Simulation summary

Experiment gives CdTe (F-43m) a band gap of 1.5 eV (zinc blende). CdTe was studied in r²SCAN, where its calculated widest band gap in the vicinity of the Fermi level equals 1.165 eV and its calculated HOMO-LUMO gap equals 1.165 eV. trigonal MgCdZn2O4 (space group #156) was studied in LDA (remark: without LO-TO splitting), where its highest Γ-point phonon frequency equals 623 1/cm. Within GGA-PBE, a (001) slab of SiO2 (approximately 7 Å thick, with Se on the outermost O sites) is found to have a mean nearest-neighbour distance of 1.700 angstrom, a thickness between the outermost atoms of 8.132 angstrom and a nearest-neighbour separation between a substitutional atom and the host film of 2.083 angstrom. A (010)-oriented surface of monoclinic Al2In2BP5 (space group #8) (film 5.8 angstroms in thickness) was studied in LDA, where its calculated minimum direct energy gap equals 0.391 eV. A neutral O vacancy defect (site 2 of 4) in monoclinic HfSn3O8 (space group #10) (supercell size: 24 atoms, reference: pure elements) was studied in GGA-PBE, where its E_form equals 3.96 eV. Within revPBE, a (110)-oriented surface of orthorhombic ScVSi4 (space group #22) (film 8.4 angstroms in thickness) is found to have an E_vac − EF of 3.65 eV. Experiment gives Si0.5Ge0.5 (alloy, amorphous) an optical gap of 1.43 eV (film, hydrogenated a-Si,Ge:H, about 50 at.% Ge, magnetron sputtered, Tauc plot). zinc-blende Si0.5Ge0.5 (space group #216) was studied in MS2, where its calculated band gap equals 0.94 eV. The (001) surface of CdO (space group Fm-3m) (11.8 Å film) was studied in RPBE, where its electronic density of states near the Fermi level (within about 0.2 eV) equals 0.056 states/eV per atom. A (110)-oriented surface of tetragonal ordered RbCl0.5Br0.5 (space group #123) (film 14.5 angstroms in thickness) was studied in r²SCAN, where its IP equals 5.65 eV. Within GGA-PBEsol, a (110)-oriented surface of c-BN (film 11.5 angstroms in thickness) is found to have an IP of 6.71 eV. A 2D sheet of rhombohedral AuBiAsBr (space group #160) (3 layers thick) was studied in PBE+D3(BJ), where its mean nearest-neighbour distance equals 2.806 angstrom, its thickness between the outermost atoms equals 17.43 angstrom and its mean layer spacing equals 6.699 angstrom. Within r²SCAN, a (010)-oriented surface of orthorhombic CdHg2Zn2Te5 (space group #44) (film 4.5 angstroms in thickness) is found to have an electron affinity χ of 3.48 eV.